Within r2SCAN+rVV10, rhombohedral NaAlS₂ (R3̄m, No. 166) is found to have a density of 2.68 g/cc, an energy relative to the most stable decomposition products of 17 meV atom⁻¹ and an E_coh of 4.15 eV/atom.

Within r2SCAN+D4 with independent particles and HSE06's gap, rhombohedral LiLaP₂Se₆ (R3, No. 146) (gap: HSE06, wavelength: 589, thickness: 500) is found to have an ε∞ (IPA) of 6.48.

tetragonal Mg₅ZnP₂N₂ (I422, No. 97) was studied in r2SCAN+rVV10, where its E_form equals -0.77 eV/atom.

Within r2SCAN+U, CoScAc2O6 (Fm-3m) is found to have a shear modulus μ of 114 GPa and a modulus of elasticity of 285 GPa.